First-principles data

- GaMg₂ in P6₃/mmc, #194, (0001) surface, 14.4 Å film: DFT (r2SCAN) average nearest-neighbour interatomic distance 2.916 Å, slab thickness between the outermost nuclei 11.77 Å, shortest nearest-neighbor distance 2.907 Å
- Ni₇Pd₃ in C2/m, #12, (100) surface, 12.7 Å film: DFT (r2SCAN) average nearest-neighbour interatomic distance 2.504 Å, slab thickness between the outermost nuclei 11.51 Å, shortest nearest-neighbor distance 2.436 Å